Calculated properties

Compound & Symmetry & expt. & Theory & ΔE$_f$ [eV per atom] \\
\hline
hexagonal LaNiPt$_4$ & P$\bar{6}$m2, no. 187 & - & r²SCAN & -0.8 \\
orthorhombic disodium disilicate (Na$_2$Si$_2$O$_5$) & Ccc2, no. 37 & Na2Si2O5 (phase not stated): formation enthalpy -589.8 kcal/mol & r²SCAN+rVV10 & -2.7 \\
trigonal CuScS$_2$ & P3m1, no. 156 & - & HSE06 & -1.5 \\
TiCu2Zn & Fm-3m & - & r²SCAN & -0.2 \\
trigonal Ra$_2$IF$_3$ & P$\bar{3}$m1, no. 164 & - & r²SCAN & -3.6 \\
rhombohedral LiGeBr$_3$ & R$\bar{3}$, no. 148 & - & PBEsol & -0.9 \\
tetragonal K$_3$BaMgSi & P4/nmm, no. 129 & - & PBEsol & -0.2 \\
CaMg & Pm-3m & - & LDA & -0.1 \\
Tl6TeI4 & P4/mnc & - & r²SCAN & -0.6 \\
triclinic AlSi$_2$O$_5$(OH) & P$\bar{1}$, no. 2 & formation enthalpy -5637.9 kJ/mol for Al2Si4O10(OH)2 (pyrophyllite, 298 K) & r²SCAN+rVV10 & -2.8 \\
tetragonal RaPd$_2$P & P4/nmm, no. 129 & - & r²SCAN+rVV10 & -0.8 \\
Nb6AlTe & P4/nmm & - & r²SCAN & -0.2 \\
cubic Ba$_2$HgWO$_6$ & Fm$\bar{3}$m, no. 225 & - & HSE06 & -2.2 \\
orthorhombic LiSn$_2$As$_3$O$_{12}$ & Cmm2, no. 35 & - & r²SCAN+rVV10 & -1.6 \\
rhombohedral KYGe$_4$ & R$\bar{3}$m, no. 166 & - & PBEsol & -0.4 \\
monoclinic KP$_3$S$_2$ & P2$_1$/m, no. 11 & - & r²SCAN & -0.4 \\
hexagonal NaSnP & P6$_3$mc, no. 186 & - & r²SCAN & -0.4 \\
NbSe2Cl2 & C2/m & - & r²SCAN+D4 & -1.2 \\
Li2LaSe2I & P-3m1 & - & r²SCAN & -1.8 \\
orthorhombic ZrNHCl$_2$ & Pnma, no. 62 & - & r²SCAN+rVV10 & -1.4 \\
hexagonal ZrNiBe & P6$_3$/mmc, no. 194 & - & r²SCAN & -0.3 \\
SrMgHF3 & Cmc21 & - & HSE06 & -3.0 \\
trigonal Lu$_2$CuAuSe$_4$ & P3m1, no. 156 & - & HSE06 & -1.3 \\
Ag2ZnTiS4 & I-4 & - & r²SCAN+rVV10 & -0.8 \\
trigonal KMnInAs$_2$ & P3m1, no. 156 & - & r²SCAN & -0.5 \\
hexagonal K$_6$CdTe$_4$ & P6$_3$mc, no. 186 & - & r²SCAN & -1.2 \\
Na2Nb2O5F2 & I41md & - & r²SCAN & -2.9 \\
orthorhombic Cu$_5$Al & Pmmn, no. 59 & - & r²SCAN & -0.1 \\
tetragonal KCu$_2$Te$_2$ & I4/mmm, no. 139 & - & PBEsol & -0.4 \\
elpasolite K$_2$NaCrF$_6$ & - & - & r²SCAN+U & -3.2 \\
La3Y2C & P63/mmc & - & PBEsol & -0.1 \\
hexagonal ordered K$_{0.5}$Na$_{1.5}$Ra & P6$_3$/mmc, no. 194 & - & r²SCAN & 0.0 \\